Sc2VCo2 in C2/c, monoclinic
functional: r²SCAN
volume: 16 A^3/atom

LiSnF3 in R3m, rhombohedral
functional: r²SCAN
volume: 13 A^3/atom

MgPtAl in P-62m, hexagonal
functional: r²SCAN
volume: 17 A^3/atom

Mg2AgAu4In in R-3m, rhombohedral
functional: r²SCAN
volume: 18 A^3/atom